DFT results

formula & space group & case & theory & remark & result \\
\hline
SiSSe & P21/c & - & HSE06+D3 & - & calculated VBM–CBM gap 3.90 eV \\
W$_2$NbZrN$_4$ & P$\bar{6}$m2 & neutral nitrogen monovacancy (next to 3 W and 3 Zr), 32-atom host supercell, chemical potentials taken from the elemental phases & HSE06 & doubtful: it includes the strain energy of another functional's geometry & E$_f$ 1.67 eV \\
Sc4Pt3Ga & R-3m & (11-20) surface, 4.6 Å film & HSE06 & doubtful: it includes the strain energy of another functional's geometry & surface energy per unit area 1.23 J/m^2 \\
SnAlZr$_{10}$Sb$_4$ & I422 & cadmium incorporated on the antimony sublattice, 12.5% Cd substitution & OFR2 & - & DOS near E$_F$ (about ±0.4 eV) 0.767 states/eV per atom \\
V$_3$C$_2$ & R$\bar{3}$c & (0001) facet, slab thickness = 9.1 Å & HSE06 & doubtful: it includes the strain energy of another functional's geometry & surface energy per unit area 3.60 J/m^2 \\
BaPtS6 & P-1 & neutral S vacancy (next to 1 Pt and 1 S), 24-atom cell, from the pure elements & HSE06 & doubtful: it includes the strain energy of another functional's geometry & E$_f$ 1.67 eV \\
Sr2PdAg3Sb4 & P-4m2 & Ni substituting for Ag (5-fold site), 16.7% Ni & r²SCAN & - & a 4.722 angstrom; lattice parameter c 11.11 angstrom; ⟨d$_{NN}$⟩ (dopant site, 5-fold coordination) 2.540 angstrom; ΔV$_{atom}$/V$_{atom}$ -2.945 % \\
Ga$_2$SrSe$_2$Te$_2$ & Cccm & - & TPSSh & - & calculated largest eigenvalue gap in the neighborhood of the Fermi level 1.733 eV; calculated gap between the highest occupied and lowest unoccupied levels 1.733 eV \\